{"formula": "ZrTa", "sg": "P-3m1, #164", "xc": "DFT (r2SCAN)", "N(E) within ~0.2 eV of E_F [states/eV per atom]": 1.434, "avg. Fermi velocity v_F [10⁵ m/s]": 3.009}
{"formula": "CoIr2Si6", "sg": "P-3m1", "case": "+2% uniaxial strain along [1-100], other dimensions held", "xc": "optB86b-vdW", "N(E) within ~0.2 eV of E_F [states/eV per atom]": 0.338, "elastic strain energy [meV/atom]": 4.203, "σ (uniaxial, tension positive) [GPa]": 4.562}
{"formula": "ScHgC2", "sg": "P4/nmm", "xc": "DFT-PBE", "N(E) within ~0.2 eV of E_F [states/eV per atom]": 0.406}
{"formula": "WCrB8", "sg": "C2/m, #12", "xc": "WC", "N(E) within ~0.2 eV of E_F [states/eV per atom]": 0.116}
{"formula": "SnSi5", "sg": "P3m1, #156", "case": "on the lattice of GeSi5", "xc": "DFT-PBEsol", "N(E) within ~0.2 eV of E_F [states/eV per atom]": 0.122, "Hill shear modulus [GPa]": 41.78, "E_VRH [GPa]": 111.2, "elastic stiffness coefficient c11 [GPa]": 164.7, "elastic stiffness coefficient c12 [GPa]": 90.95, "elastic stiffness coefficient c13 [GPa]": 69.31}
{"formula": "WCo", "sg": "P-6m2, #187", "xc": "DFT-PBEsol", "N(E) within ~0.2 eV of E_F [states/eV per atom]": 1.009, "avg. Fermi velocity v_F [10⁵ m/s]": 3.497, "DOS spin polarization near E_F [%]": -14.53, "maximum local spin moment [Bohr magnetons]": 0.471}
{"formula": "Ba2AsTaO6", "sg": "P4/mmm", "xc": "revPBE", "N(E) within ~0.2 eV of E_F [states/eV per atom]": 0.051}
{"formula": "CoNi2Fe2", "sg": "I4/mmm", "case": "on the lattice of CoNi2Al2", "xc": "revPBE", "N(E) within ~0.2 eV of E_F [states/eV per atom]": 0.895, "DOS spin polarization near E_F [%]": -64.22, "maximum local spin moment [Bohr magnetons]": 2.881}